First-principles data

With HSE06 ΔSCF on r²SCAN geometries, we obtain for an In atom (neighbours O at 2.04, 2.10, 2.15, 2.19 and 2.27 Å; nearest metal Ga at 3.21 Å) in amorphous InGaZnO4 (cooled at 270 K/ps) (defect-free, quenched sample 3) (remark: not checked against measurements; a learned potential made the glass) an In 3d core-level shift (CLS) from the mean In binding energy in the pristine film of 0.50 eV.